When Rb₃Tl₂PaSe₆ (space group C2/m) is calculated with r2SCAN+rVV10, the mean Bader charge (Rb) is 0.79 e, the mean Bader charge (Tl) is 0.67 e, the mean Bader charge (Pa) is 2.17 e and the mean Bader charge (Se) is -0.98 e. When Rb₂NpIr₃O₁₂ (space group R-3m) is calculated with r2SCAN meta-GGA, the mean Bader charge (Rb) is 0.92 e, the mean Bader charge (Np) is 2.82 e, the mean Bader charge (Ir) is 2.22 e and the mean Bader charge (O) is -0.94 e.